Computed values

Crystal, Case, Theory, Remark, Energy to detach one atom as an isolated adatom [eV]
Mn_4 adsorbed on pristine β-Si3N4(0001), "lowest-energy structure found, unreacted with the surface", r2SCAN+rVV10, "this method missed its lab check; an atom lies within the surface; its magnetic state differs between methods; the surface is metastable, as it has a lower form; the flat form isn't level", -0.86